Computed values

DFT (PBEsol) run on trigonal Sn2MgBr6 (space group P-31m), neutral Sn vacancy defect, 27-atom cell finished: average outward displacement of the defect's nearest neighbors = -0.039 Å, maximum change in position of a host atom = 0.475 Å
DFT-LDA run on Ge2SbScSe5 (space group P3m1) finished: calculated E_gap = 0.57 eV
DFT (PBE) run on YPtSb (space group F-43m), As substituting for Sb, 1 in 8 finished: unit cell dimension a = 6.596 Å, mean distance between the dopant and its 4 nearest neighbours = 2.860 Å, volume change per atom = -0.846 %
PBE+D3 run on hexagonal BaSi2 (barium disilicide) (space group P6/mmm), (11-20)-oriented surface, 10.3 Å film (remark: doubtful: it includes the strain energy of another functional's geometry) finished: surface formation energy = 0.44 J m⁻²
DFT (PBE) run on tetragonal GeSc2Te4 (space group I-4m2), substitutional Al impurity at the Ge site, 1 in 5 finished: energy of substitution = -0.09 eV
GFN1-xTB (tight binding) run on triclinic Ge3Si5 (space group P1), substitutional P impurity at the Si site (site 5 of 5), 1 in 20 finished: calculated gap between the highest occupied and lowest unoccupied levels = 0.000 eV
SevenNet-l3i5 (machine-learned potential) run on tetragonal NbZr2AlO8 (space group I-4) finished: average volume per atom = 11.1 Å³ per atom
DFT (r2SCAN) run on Bi2SSeTe, two-dimensional structure (remark: doubtful) finished: conduction band minimum below the vacuum level = 4.84 eV